First-principles data

formula; symmetry; system; measured; method; remark; result
monoclinic Zr2Mo2C3; C2/m, No. 12; -; -; PBEsol; -; formation energy -0.62 eV per atom
monoclinic PrTa3O9; P21/m, No. 11; -; -; r2SCAN; 4f moments left out; net magnetic moment 0.00 μB per atom
HfZrO4; P-4m2; Y on Zr's site; -; the study of a defect (r²SCAN, against HSE06's band edges); -; defect's formation energy in mid-gap, under the growth that favours it -0.30 eV
half-Heusler LiGaSn; F-43m, No. 216; -; -; r2SCAN; -; "density 5.12 g/cm³; energy above competing phases -50 meV/atom; cohesive energy 2.87 eV/atom; states at Fermi level 0.03 per eV per atom"
tetragonal Mn7ZnN2; P4/mmm, No. 123; -; -; optB86b-vdW; -; "largest atomic moment 2.76 μB; magnetisation 0.52 T; size of the spin polarisation at Fermi level 44 %"
LiNi4As2; P42/mnm; -; -; r2SCAN; -; net magnetic moment 0.00 μB per atom
tetragonal Ta5Ge2As; I4/mcm, No. 140; (001)-oriented surface, slab: large; -; RPBE; -; adsorption energy of O by RPBE -1.364 eV
cubic HfAl2; Fd-3m, No. 227; no spin; -; r2SCAN; -; volume 17.1 Å³ per atom
tetragonal Sc10C3Sb4; I4/mmm, No. 139; -; -; r2SCAN; -; computed band gap 0.00 eV
rhombohedral Li4Sn2Si3O12; R-3c, No. 167; -; -; evGW0; -; computed band gap 7.06 eV
TaSiAs; P4/nmm; (001) surface; -; r2SCAN; on (001), C next to Ta, O to As and Ta; energy of CO2's fragments side by side in r2SCAN 1.64 eV
hcp Tc; P63/mmc, No. 194; (20-21)-oriented surface; -; r2SCAN; -; surface energy 2.94 J/m²
hexagonal LiZnSb; P63mc, No. 186; -; density 5.222 g/cm³ (GaGeLi type); HSE06; -; "computed least direct gap 0.94 eV; density 5.26 g/cm³; energy above competing phases -47 meV/atom"
tetragonal Pt2MnAl; I4/mmm, No. 139; -; -; r2SCAN; -; volume 14.5 Å³ per atom
GaAlAsP; R3m; -; -; r²SCAN+rVV10; -; flatness of the equilibrium shape 1.01
orthorhombic Ni8GaAs2; Immm, No. 71; (001)-oriented surface, no spin; -; PBEsol; -; surface energy 1.72 J/m²
monoclinic Ag8Hg4CoGe3O16; C2, No. 5; -; -; r2SCAN; -; "shear modulus 16 GPa; Young's modulus 45 GPa"
tetragonal Ta2SiAs3; P-4m2, No. 115; (001)-oriented surface, slab: large; -; RPBE; -; adsorption energy of COOH by RPBE 0.12 eV
rhombohedral TiV7; R-3m, No. 166; -; -; PBEsol; -; "density 6.29 g/cm³; energy above competing phases 37 meV/atom; states at Fermi level 1.56 per eV per atom"
corundum-type Mg4Ta2O9; P-3c1, No. 165; start: r²SCAN; -; G0W0@r²SCAN; -; "least direct gap by G0W0 from r2SCAN 6.94 eV; excess of the least direct gap over the band gap by G0W0 from r2SCAN 0.00 eV"
La2Pb5; Cmmm; -; -; r²SCAN+rVV10; -; "elongation of the equilibrium shape 1.04; flatness of the equilibrium shape 1.004; mean surface energy of the equilibrium shape 0.78 J/m²; formation energy of a 5 nm particle -0.433 eV per atom; sphericity of the equilibrium shape 0.93"
tetragonal CdGa2SnAs4; I-42m, No. 121; -; -; PBEsol; -; computed band gap 0.00 eV
tetragonal SrAg2Au; I4/mmm, No. 139; (105)-oriented surface; -; r2SCAN; -; surface energy 0.30 J/m²
monoclinic CaGe3Se4; Pm, No. 6; -; -; r²SCAN+rVV10; -; formation energy -0.70 eV per atom